Q: What does rev-vdW-DF2 give for the band of the bend of OH bonded to Si (the higher in wavenumber of 2 such; one mode per cell) at the reacting site after the step O-H* + O-Ru(C5H5)* → (O)2Ru* + CpH (earlier: RuCp2 binds at O-H and loses Cp as CpH) on amorphous SiO2 surface carrying 4.1 × 10¹⁴ OH/cm² (1.5 nm² cell) (remark: not checked against measurements; one small patch, and a learned potential made the glass; the product may have lower forms)?
A: The IR band intensity per simulation cell (electric field along the surface normal) is 1.4 km/mol.

Task: estimate the r2SCAN+rVV10 result for the band of the antisymmetric Hf-Cl stretch of Cl bonded to Hf (mixed with the motion of the slab's own bonds; one mode per cell) at the reacting site after the step N-H* + HfCl4 → N-HfCl3* + HCl on Si(100)-(2×1), with one NH2 and one H on each dimer, and every NH2 on the same side of the row (1.2 nm² cell) (remark: not checked against measurements; the product may have lower forms; less sure, as it couples to atoms that were held).
Answer: IR band intensity per simulation cell (electric field along the surface normal) 1.4 km/mol

Q: What does r2SCAN+rVV10 give for the band of the bend of OH bonded to Ga (one mode per cell) at the reacting site before the step O-H* + SiH3(NiPr2) → O-SiH3* + HNiPr2 on amorphous InGaZnO4 surface carrying 6.9 × 10¹⁴ OH/cm² (1.2 nm² cell) (remark: not checked against measurements; one small patch, and a learned potential made the glass)?
A: The IR band intensity per simulation cell (electric field along the surface normal) is 15 km/mol.

Q: What does r2SCAN+rVV10 give for the band of the wag of NH2 bonded to Hf and Si (the higher in wavenumber of 2 such; one mode per cell) at the reacting site after the step N-H* + N-Hf(NH2)3* → (N)2Hf(NH2)2* + NH3 (earlier: HfCl4 binds at N-H and loses Cl as HCl, then NH3 replaces the grafted group's Cl with NH2, releasing HCl (three times)) on β-Si3N4(0001) with 6.0 NH2 and 6.0 NH per nm² (1.5 nm² cell) (remark: not checked against measurements; the product may have lower forms)?
A: The IR band intensity per simulation cell (electric field along the surface normal) is 0.9 km/mol.

Task: estimate the rev-vdW-DF2 result for the band of the bend of CH bonded to two C and O (the higher in wavenumber of 2 such; one mode per cell) at the reacting site after the step AlMe2(OiPr) → AlMe(OiPr)* + Me* on bare Mo(110) (1.1 nm² cell) (remark: not checked against measurements; the product may have lower forms).
Answer: IR band intensity per simulation cell (electric field along the surface normal) 4.4 km/mol

Task: estimate the DFT (PBEsol) result for the band of the bend of OH bonded to two Hf (the 3rd highest in wavenumber of 3 such; 2 modes per cell) at the reacting site after the step N-H* + HfCl4 → N-HfCl3* + HCl on aminated monoclinic HfO2(001) covered with bridging NH2 (3.8 per nm²) and bridging OH (3.8 per nm²) (1.1 nm² cell) (remark: not checked against measurements; the product may have lower forms; rough, from few k-points).
Answer: IR band intensity per simulation cell (sum over both field directions parallel to the surface) 260 km/mol

Q: What does r2SCAN+rVV10 give for the band of the antisymmetric deformation of CH3 bonded to C (mixed with the antisymmetric deformation of CH3 bonded to N; scissor of CH2 bonded to C and N; 5 modes per cell) at the reacting site after the step N-H* + Hf(NEtMe)4 → N-Hf(NEtMe)3* + HNEtMe on AlN(10-10) surface with each top-layer Al capped by one NH2 and each top-layer N by one H (0.9 nm² cell) (remark: not checked against measurements; noisy force constants; the product may have lower forms)?
A: The IR band intensity per simulation cell (electric field along the surface normal) is 3.6 km/mol.

Task: estimate the rev-vdW-DF2 result for the band of the C-C stretch of CH bonded to two C and Ru (mixed with the bend of CH bonded to two C and Ru; the 4th highest in wavenumber of 4 such; one mode per cell) at the reacting site after the step C5H5* → C5H4* + H* (earlier: Cp is adsorbed alone) on bare Ru(0001) (1.0 nm² cell) (remark: not checked against measurements; the product may have lower forms).
Answer: IR band intensity per simulation cell (electric field along the surface normal) 0.0 km/mol

Q: What does rev-vdW-DF2 give for the band of the wag of CH2 bonded to C and Ir (mixed with the rock of CH3 bonded to C; 2 modes per cell) at the reacting site after the step ZnEt* → Zn* + Et* (earlier: ZnEt2 dissociates at its bond to Et) on clean Ir(111) (1.0 nm² cell) (remark: not checked against measurements; the product may have lower forms)?
A: The IR band intensity per simulation cell (electric field along the surface normal) is 4.4 km/mol.

Task: estimate the DFT (PBEsol) result for the band of the symmetric C-H stretch of CH3 bonded to O (one mode per cell) at the reacting site before the step OMe* → O* + CH3* (earlier: OMe is adsorbed alone) on clean Rh(111) (1.0 nm² cell) (remark: not checked against measurements).
Answer: IR band intensity per simulation cell (electric field along the surface normal) 17 km/mol

Task: estimate the r2SCAN+rVV10 result for the band of the antisymmetric N-C stretch of CH3 bonded to N (one mode per cell) at the reacting site after the step SiMe3(NMe2) → SiMe3* + NMe2* on bare InP(110) (1.5 nm² cell) (remark: not checked against measurements; the product may have lower forms).
Answer: IR band intensity per simulation cell (electric field along the surface normal) 0.8 km/mol

Task: estimate the DFT (PBEsol) result for the band of the Mo-O stretch of O bonded to Mo and Zn (one mode per cell) at the reacting site after the step MoO2Cl2 → MoO2Cl* + Cl* on clean ZnO(10-10) (wurtzite) (1.3 nm² cell) (remark: not checked against measurements; the product may have lower forms).
Answer: IR band intensity per simulation cell (electric field along the surface normal) 1.3 km/mol

Q: What does DFT (PBEsol) give for the band of the Ga-O stretch of OH bonded to Ga (4 modes per cell) at the reacting site after the step O-H* + MoO2Cl2 → O-MoO2Cl* + HCl on GaAs(110) surface with each top-layer Ga capped by one OH and each top-layer As by one H (1.4 nm² cell) (remark: not checked against measurements; the product may have lower forms)?
A: The IR band intensity per simulation cell (electric field along the surface normal) is 36 km/mol.

Task: estimate the rev-vdW-DF2 result for the band of the rock of SiH2 bonded to C and Si (mixed with the motion of the slab's own bonds; one mode per cell) at the reacting site after the step SiH3CH3(g) → SiH2CH3* + H* (at the two atoms of one dimer (bare Si and bare Si)) on clean Si0.25Ge0.75(001) (2 × 1) (2.5 nm² cell) (remark: not checked against measurements; the product may have lower forms).
Answer: IR band intensity per simulation cell (electric field along the surface normal) 0.5 km/mol